Computed values

HSE06@PBE run on Sb2Se2Te (space group #160) (remark: doubtful: the step to a band edge, which was taken from another method's bands, may not hold here) finished: calculated gap between the highest occupied and lowest unoccupied levels = 0.196 eV
LDA run on Sn5Ge7 (space group #5), neutral antisite germanium on the tin sublattice (Ge_Sn) (site 2 of 3), 24-atom supercell finished: calculated gap between the highest occupied and lowest unoccupied levels = 0.000 eV
r2SCAN+D4 run on ordered In0.375Ga0.25Al0.375N (space group #6), carbon substituting for nitrogen (C_N) (site 5 of 8), C doping level: 12.5% finished: calculated gap between the highest occupied and lowest unoccupied levels = 0.000 eV
HSE06 run on anti-K2NiF4-type Sr4Sb2O, bismuth substituting for strontium (Bi_Sr) (14-fold site), Bi doping level: 5% (remark: doubtful: the k-mesh, or the interpolation on it, may be too coarse) finished: calculated gap between the highest occupied and lowest unoccupied levels = 0.108 eV, total spin magnetic moment of the cell = 1 Bohr magnetons, largest on-site spin moment = 0.153 Bohr magnetons
PBEsol+D3(BJ) run on BiSb3Se3Te3 (space group Cm) finished: calculated gap between the highest occupied and lowest unoccupied levels = 0.180 eV
PBEsol+D3(BJ) run on laitakarite (Bi4Se3) (space group R-3m) finished: calculated gap between the highest occupied and lowest unoccupied levels = 0.000 eV
HSE06@PBE run on rooseveltite (bismuth orthoarsenate), neutral hydrogen interstitial (H_i), 24-atom supercell finished: calculated gap between the highest occupied and lowest unoccupied levels = 1.886 eV, total spin magnetic moment of the cell = 1 Bohr magnetons, largest on-site spin moment = 0.201 Bohr magnetons
r²SCAN run on Al3NPAs (space group P3m1), Te substituting for P, 1 in 4 finished: calculated gap between the highest occupied and lowest unoccupied levels = 0.000 eV
r²SCAN run on MgCd2SeTe2 (space group #156), iodine substituting for tellurium (I_Te) (next to 4 Cd), 1 out of 8 finished: calculated gap between the highest occupied and lowest unoccupied levels = 0.000 eV
r2SCAN+rVV10 run on VFeBi (space group #216), tungsten substituting for vanadium (W_V), 1 out of 8 (remark: doubtful) finished: calculated gap between the highest occupied and lowest unoccupied levels = 0.000 eV
PBE+D3(BJ) run on SnPtSSe3 (space group #6), aluminum substituting for tin (Al_Sn), Al doping level: 12.5% finished: calculated gap between the highest occupied and lowest unoccupied levels = 0.000 eV
PW91 run on CdHg2Zn2Te5 (space group Imm2) finished: calculated gap between the highest occupied and lowest unoccupied levels = 0.189 eV